Computed values

- Pd2Au2Cu (#12): PET-OMat-S (machine-learned potential) formation energy -0.1 eV/atom